Q: What does WC give for CdVPd2 [P4/mmm]?
A: The near-Fermi-level density of states (DOS, window half-width ≈ 0.2 eV) is 0.748 states/eV per atom and the mean Fermi speed is 3.943 10⁵ m/s.

Q: What does GFN1-xTB (tight binding) give for Ge3C [No. 156]?
A: The V/N is 18.6 Å³ per atom.

Q: What does DFT-LDA give for HfPdCuGa [F-43m] (remark: doubtful: it includes the strain energy of another functional's geometry)?
A: The E_form is -0.53 eV per atom.

Task: estimate the PET-OMAD-S (machine-learned potential) result for ordered Sn0.875Ge0.125 [No. 121].
Answer: V/N 25.8 Å³ per atom

Task: estimate the GW (G₀W₀@r2SCAN) result for calcium titanate-type magnesium aluminate (+1% [001] uniaxial strain, lateral dimensions fixed).
Answer: theoretical E_g^dir 8.149 eV

Task: estimate the HSE06 hybrid DFT result for Al4N2PAs [No. 8].
Answer: near-Fermi-level density of states (DOS, window half-width ≈ 0.4 eV) 0.048 states/eV per atom

Task: estimate the N12 result for NiAlGe [F-43m].
Answer: wavenumber of the lowest-lying optical phonon at the Brillouin zone centre (negative if imaginary) 215.8 cm⁻¹

Q: What does MACE-MPA-0 (machine-learned potential) give for NaSbS [No. 11]?
A: The V/N is 29.7 Å³ per atom.

Q: What does r2SCAN meta-GGA give for IrPdSi [No. 216]?
A: The E_form is -0.64 eV per atom.

Q: What does PET-OMat-S+D3(BJ) (machine-learned potential) give for ordered In0.5Ga0.5SeI [No. 8]?
A: The E_form is -0.64 eV per atom.

Q: What does HSE06 hybrid DFT give for In2Al3As2Sb3 [R3m]?
A: The a-axis lattice constant is 4.346 Å, the c lattice constant is 53.13 Å, the mass per unit volume is 4.733 g/cm^3, the mean nearest-neighbour (NN) spacing is 2.619 Å, the shortest In–X distance (X in the first shell) is 2.644 Å and the maximum distance from In to its first-shell neighbors is 2.833 Å.

Task: estimate the DFT-LDA result for ZrReSi [No. 189].
Answer: near-Fermi-level density of states (DOS, window half-width ≈ 0.2 eV) 0.286 states/eV per atom